DFT results

* amorphous In-Ga mixed oxide with a molar In-to-Ga ratio of 3:1, O atom (bonded to 1 In and 2 Ga; 3.00 Å from the defect) at an O vacancy holding one H (charge -1; as H on metal; the missing O was bonded to 1 In and 2 Ga; nearest metals Ga at 1.7 Å, Ga at 1.9 Å, In at 2.0 Å, In at 3.2 Å and Ga at 3.2 Å): HSE06 on r²SCAN geometries (remark: such values missed their lab check; a learned potential made the glass; it may ionize in a larger cell; metals trap two of the electrons, and in HSE06 such forms are almost never as stable as charge +1) ¹⁷O QCC (C_Q) 4.71 MHz
* reaction SnClI(g) → SnCl(g) + I(g): CCSD(T)//ωB97X-D3(BJ) (remark: not checked against measurements) bond dissociation energy at 0 K 2.65 eV